Calculations on the PtSi(011)/Ba$_{3}$V$_{2}$O$_{8}$(0001) interface with r²SCAN+rVV10 yield a minimum atom–atom distance between film and substrate of 1.70 Å and an interface dipole of 3.88 eV. With r²SCAN+rVV10, we obtain for the Ag(100)/XeF$_{2}$(101) interface a minimum atom–atom distance between film and substrate of 2.29 Å and an interface dipole of -1.10 eV. With r²SCAN+rVV10, we obtain for the Cu$_{3}$Al(100)/PbSe(111) interface a minimum atom–atom distance between film and substrate of 2.77 Å and an interface dipole of 0.895 eV. With r²SCAN+rVV10, we obtain for the Nb(110)/CaZrO$_{3}$(001) interface a minimum atom–atom distance between film and substrate of 2.19 Å and an interface dipole of 2.33 eV. With r²SCAN+rVV10, we obtain for the CdO(100)/SiO$_{2}$(001) [P4$_{3}$2$_{1}$2] interface a minimum atom–atom distance between film and substrate of 1.61 Å and an interface dipole of -1.60 eV. With r²SCAN+rVV10, we obtain for the TiAl$_{3}$(101)/CaSO$_{4}$(001) interface a minimum atom–atom distance between film and substrate of 1.94 Å and an interface dipole of 1.22 eV. With r²SCAN+rVV10, we obtain for the SrPd$_{5}$(10-10)/KLaS$_{2}$(0001) interface a minimum atom–atom distance between film and substrate of 3.09 Å and an interface dipole of 2.58 eV. Calculations on the YB$_{12}$(100)/HfO$_{2}$(010) [Pbca] interface with r²SCAN+rVV10 yield a minimum atom–atom distance between film and substrate of 1.43 Å and an interface dipole of 0.371 eV. Calculations on the MnGa(001)/AgLaOS(001) interface with r²SCAN+rVV10 yield a minimum atom–atom distance between film and substrate of 2.67 Å. With r²SCAN+rVV10, we obtain for I41/amd Sn(110) on R-3c AlF3(0001) a minimum atom–atom distance between film and substrate of 2.48 Å and an interface dipole of -2.20 eV. Calculations on P-6m2 WN(10-10) on P42/ncm AuI(001) with r²SCAN+rVV10 yield a minimum atom–atom distance between film and substrate of 3.32 Å and an interface dipole of 0.104 eV. Calculations on the IrO$_{2}$(110)/MgF$_{2}$(110) interface with r²SCAN+rVV10 yield a minimum atom–atom distance between film and substrate of 2.01 Å and an interface dipole of 0.0358 eV. Calculations on the Al(110)/Ag$_{5}$SbS$_{4}$(010) interface with r²SCAN+rVV10 yield a minimum atom–atom distance between film and substrate of 2.20 Å and an interface dipole of -1.53 eV. With r²SCAN+rVV10, we obtain for the TaS$_{2}$(0001)/Sr$_{2}$Nb$_{2}$O$_{7}$(010) interface a minimum atom–atom distance between film and substrate of 3.02 Å and an interface dipole of -0.267 eV. Calculations on Fm-3m Pt(100) on Pa-3 FeS2(100) with r²SCAN+rVV10 yield a minimum atom–atom distance between film and substrate of 2.22 Å and an interface dipole of 1.02 eV. With r²SCAN+rVV10, we obtain for Pbcn CaB2O4(001) on Pn-3m Cu2O(110) a minimum atom–atom distance between film and substrate of 1.88 Å. Calculations on the Re(10-10)/B$_{6}$O(10-11) interface with r²SCAN+rVV10 yield a minimum atom–atom distance between film and substrate of 2.28 Å and an interface dipole of 0.0216 eV. Calculations on the Cr$_{3}$C(001)/Ba$_{2}$ZnAs$_{2}$(110) interface with r²SCAN+rVV10 yield a minimum atom–atom distance between film and substrate of 2.37 Å and an interface dipole of 2.59 eV. Calculations on the Co$_{2}$AlSi$_{2}$(01-11)/monoclinic Ga$_{2}$O$_{3}$(100) interface with r²SCAN+rVV10 yield a minimum atom–atom distance between film and substrate of 1.76 Å and an interface dipole of 0.783 eV. With r²SCAN+rVV10, we obtain for P4/mbm Hf3Si2(100) on Pnma LaAsTe(001) a minimum atom–atom distance between film and substrate of 2.39 Å and an interface dipole of -0.0662 eV. With r²SCAN+rVV10, we obtain for the Nb$_{3}$Te(110)/Ta$_{2}$O$_{5}$(100) interface a minimum atom–atom distance between film and substrate of 2.12 Å and an interface dipole of -0.907 eV. With r²SCAN+rVV10, we obtain for the GdSb(100)/SrMg$_{2}$N$_{2}$(0001) interface, coincidence cell 3 a minimum atom–atom distance between film and substrate of 2.27 Å and an interface dipole of 1.63 eV. Calculations on the LaZn(100)/CuBr(100) interface with r²SCAN+rVV10 yield a minimum atom–atom distance between film and substrate of 2.59 Å and an interface dipole of -1.79 eV. Calculations on Pm-3m SmRh(110) on Pbcn BiVO4(010) with r²SCAN+rVV10 yield a minimum atom–atom distance between film and substrate of 2.25 Å and an interface dipole of -1.64 eV.